Calculated properties

## OH/H-terminated AlN(10-10) (one OH on each surface Al, one H on each surface N), band of the bend of OH bonded to Al (the lower in wavenumber of 2 such; one mode per cell) at the reacting site after the step O-H* + MoO2Cl2 → O-MoO2Cl* + HCl, 0.9 nm² cell
rev-vdW-DF2 results
remark: not checked against measurements; the product may have lower forms
infrared intensity (per cell, field normal to the surface): 11 km/mol

## α-cristobalite SiO2(101) with 4.9 single silanols per nm², band of the symmetric Hf-O stretch of O bonded to two Hf (mixed with the Hf-N stretch of N bonded to two C and Hf; Hf-O stretch of OH bonded to two Hf; one mode per cell) at the reacting site after the step Hf-O-H* + Hf(NMe2)4 → Hf-O-Hf(NMe2)3* + HNMe2 (earlier: HfCl4 binds at O-H and loses Cl as HCl, then H2O replaces the grafted group's Cl with OH, releasing HCl (three times)), 1.6 nm² cell
r²SCAN+rVV10 results
remark: not checked against measurements; the product may have lower forms
infrared intensity (per cell, field normal to the surface): 3.5 km/mol